HSE06 predicts that Na substituting for Ca in CaHf3N4 (P63/mmc) (1 in 6) (remark: doubtful: the cells may differ in a second way, such as a distortion that only some of them made, so their differences needn't come from the stated change) has a density of states within about 0.4 eV of the Fermi level of 0.174 states/eV per atom.
LDA gives a Cu_Fe center (next to 6 Ga and 3 U) in U₃Fe₂PtGa₃ (No. 143) (substituted fraction x = 1/6) a density of states within about 0.4 eV of the Fermi level of 1.688 states/eV per atom, a spin polarisation near the Fermi level of 23.55 %, a net spin moment of the cell of 6.61 μB and a largest spin moment on one atom of 0.842 μB.